Simulation summary

Be₁₂Pd [I4/mmm, #139], neutral Be vacancy (site 2 of 3), 52-atom cell; DFT (r2SCAN); D(E) averaged from about 0.4 eV below to about 0.4 eV above E_F: 0.147 states/eV per atom
Ba₃Zr₂TaO₉ [P3̄m1, #164], Cl substitutional on O (next to 2 Zr), 1 in 18; hybrid DFT (HSE06); D(E) averaged from about 0.4 eV below to about 0.4 eV above E_F: 0.195 states/eV per atom
MgCu₉Sn₂ [R3̄m, #166], Zn substitutional on Cu (site 1 of 3), 11.1% Zn; vdW-DF-cx; D(E) averaged from about 0.4 eV below to about 0.4 eV above E_F: 0.312 states/eV per atom
CaIrGaSn [Cmc2₁, #36]; r2SCAN+SOC; D(E) averaged from about 0.4 eV below to about 0.4 eV above E_F: 0.422 states/eV per atom
Nb14ZnSn [P4/mmm], W substituting for Nb (site 1 of 5), 1 in 28; r2SCAN+SOC; D(E) averaged from about 0.4 eV below to about 0.4 eV above E_F: 0.990 states/eV per atom
L21 ScNi₂Ga; DFT-PBEsol; D(E) averaged from about 0.4 eV below to about 0.4 eV above E_F: 0.647 states/eV per atom
TiAuAl₂ [P4/mmm, #123]; rev-vdW-DF2; D(E) averaged from about 0.4 eV below to about 0.4 eV above E_F: 0.481 states/eV per atom
Ag5Cu3 [P4mm]; DFT-PBEsol; D(E) averaged from about 0.4 eV below to about 0.4 eV above E_F: 0.281 states/eV per atom